Simulation summary

We ran r2SCAN+rVV10 on RbReCl4 in #63 and found that its net spin moment is 0.0 μB/atom.
When PrFeO3 in Pnma is calculated with DFT-HSE06 (remark: 4f moments left out), the net spin moment is 0.0 μB/atom.
We ran DFT-r2SCAN on NaAlSiO4 in #198 and found that its net spin moment is 0.0 μB/atom.
When KCrF3 (potassium chromium trifluoride) in #140 is calculated with r2SCAN+U+rVV10, the net spin moment is 0.0 μB/atom.
We ran DFT-r2SCAN on MgTeO4 in P21/c and found that its net spin moment is 0.0 μB/atom.
When ZrMnFe in P-3m1 is calculated with DFT-r2SCAN (remark: the magnetic order is undecided), the net spin moment is 1.0 μB/atom.
When SrHg2InTe4 in #16 is calculated with DFT-r2SCAN, the net spin moment is 0.0 μB/atom.
We ran r2SCAN+rVV10 on PbMnI4 in #166 and found that its net spin moment is 0.8 μB/atom.
When USb2 (uranium diantimonide) in #129 is calculated with r2SCAN+rVV10, the net spin moment is 0.0 μB/atom.
We ran DFT-PBE on Cs3Au2Sn2 in #111 and found that its net spin moment is 0.0 μB/atom.
When LiGaSiO4 in #82 is calculated with DFT-PBE, the net spin moment is 0.0 μB/atom.
We ran r2SCAN+rVV10 on Ra2NdBiO6 in C2/m (remark: 4f moments left out) and found that its net spin moment is 0.0 μB/atom.